At the HSE06 level, (PH4)Cl·3HF (R3) shows a theoretical smallest direct band-gap energy Eg,dir of 6.91 eV.
At the HSE06+D3 level, SF7B (P-4) shows a theoretical smallest direct band-gap energy Eg,dir of 7.78 eV, a density ρ of 2.07 g/cm³ and a formation energy with respect to competing phases of 10 meV per atom.
At the HSE06 level, Hf2Lu2O7 (C2/m) shows a theoretical smallest direct band-gap energy Eg,dir of 5.97 eV.
According to HSE06+D3, ZnCdS2 (I-42d) has a theoretical smallest direct band-gap energy Eg,dir of 2.70 eV, a density ρ of 4.63 g/cm³ and a formation energy with respect to competing phases of 6 meV per atom.
According to HSE06, Cd4Hg2Rb2Te7 (P42nm) has a theoretical smallest direct band-gap energy Eg,dir of 1.74 eV, a theoretical electronic band gap Eg with SOC included of 1.53 eV, a density ρ of 5.68 g/cm³ and a formation energy with respect to competing phases of 14 meV per atom.
At the HSE06 level, VRbCs2Te3Se (Pmn21) shows a theoretical smallest direct band-gap energy Eg,dir of 1.67 eV.
According to HSE06, Sn2Cd2Sb3P (C2) has a theoretical smallest direct band-gap energy Eg,dir of 0.35 eV.
According to r2SCANh, TaInO3 (P4mm) (non-spin-polarized) has a theoretical smallest direct band-gap energy Eg,dir of 2.52 eV and a density ρ of 7.28 g/cm³.
At the HSE06 level, TiZr2HfO8 (P-1) shows a theoretical smallest direct band-gap energy Eg,dir of 4.43 eV.
At the HSE06 level, Al2InAuPd2Ti3Li2 (Imm2) shows a theoretical smallest direct band-gap energy Eg,dir of 0.95 eV, a theoretical electronic band gap Eg with SOC included of 0.94 eV, a density ρ of 6.99 g/cm³ and a formation energy with respect to competing phases of 52 meV per atom.
According to HSE06, TaAg2RbTe4 (Pna21) has a theoretical smallest direct band-gap energy Eg,dir of 1.98 eV and a theoretical electronic band gap Eg with SOC included of 1.85 eV.
According to HSE06, CoAlSi6 (R-3) has a theoretical smallest direct band-gap energy Eg,dir of 0.36 eV.
According to HSE06, NaMo3Re3Te6Se2 (R3) has a theoretical smallest direct band-gap energy Eg,dir of 1.52 eV.
According to r2SCAN0, Cs2RbBa2W2O12As (P-1) has a theoretical smallest direct band-gap energy Eg,dir of 6.37 eV, a density ρ of 4.88 g/cm³ and a formation energy with respect to competing phases of 31 meV per atom.
According to r2SCAN, LuScPt2Sb2 (P-4m2) has a theoretical smallest direct band-gap energy Eg,dir of 0.58 eV.
At the HSE06+D3 level, TiBr2 (P63/mmc) shows a theoretical smallest direct band-gap energy Eg,dir of 1.75 eV, a density ρ of 4.83 g/cm³ and a formation energy with respect to competing phases of 88 meV per atom. When TiBr2 (CdI2 type, P-3m1) is measured, the density is 4.66 g/cm³ (X-ray diffraction).
According to r2SCAN, FeBaN3 (Cmcm) has a theoretical smallest direct band-gap energy Eg,dir of 0.57 eV.
At the HSE06 level, Mg6Ge2C3 (C2/m) shows a theoretical smallest direct band-gap energy Eg,dir of 0.73 eV, a density ρ of 2.67 g/cm³ and a formation energy with respect to competing phases of 151 meV per atom.
At the HSE06 level, NbBO4 (I41/amd) shows a theoretical smallest direct band-gap energy Eg,dir of 4.31 eV and a theoretical electronic band gap Eg with SOC included of 4.28 eV.
At the HSE06 level, Ag(C3H4N2)2(BF4) (P-1) shows a theoretical smallest direct band-gap energy Eg,dir of 4.92 eV.
According to r2SCAN+rVV10, ZrSe2O6 (P21/c) has a theoretical smallest direct band-gap energy Eg,dir of 4.22 eV.
According to r2SCAN+U, Mo4Cs2O13 (R3) has a theoretical smallest direct band-gap energy Eg,dir of 3.36 eV and a theoretical electronic band gap Eg with SOC included of 3.33 eV.
At the HSE06 level, CdGd2O4 (Fd-3m) shows a theoretical smallest direct band-gap energy Eg,dir of 3.77 eV and a theoretical electronic band gap Eg with SOC included of 3.74 eV.
At the HSE06 level, Pb2S5 (C2) shows a theoretical smallest direct band-gap energy Eg,dir of 1.85 eV.
At the HSE06 level, FePrO4 (Cmc21) (remark: 4f levels left out) shows a theoretical smallest direct band-gap energy Eg,dir of 0.52 eV.
According to HSE06, K6Ta3Nb3O24B4 (P-62m) has a theoretical smallest direct band-gap energy Eg,dir of 3.83 eV and a theoretical electronic band gap Eg with SOC included of 3.82 eV.
According to HSE06+D3, MgGa2S4 (R-3m) has a theoretical smallest direct band-gap energy Eg,dir of 2.41 eV, a density ρ of 3.47 g/cm³ and a formation energy with respect to competing phases of 8 meV per atom.
At the HSE06 level, Cu2LaBS4 (P3121) shows a theoretical smallest direct band-gap energy Eg,dir of 2.27 eV.
According to HSE06, RhAuPtCaO6 (P2/m) has a theoretical smallest direct band-gap energy Eg,dir of 1.19 eV.
According to HSE06, Ta2MgS4 (Pnnm) has a theoretical smallest direct band-gap energy Eg,dir of 1.36 eV, a density ρ of 6.87 g/cm³ and a formation energy with respect to competing phases of -19 meV per atom.
At the HSE06 level, LiPtSbS2 (Pca21) shows a theoretical smallest direct band-gap energy Eg,dir of 1.02 eV.
According to HSE06, 2H-MoSe2 (P63/mmc) has a theoretical smallest direct band-gap energy Eg,dir of 1.90 eV. As measured, it has a smallest direct gap of 1.42 eV (bulk).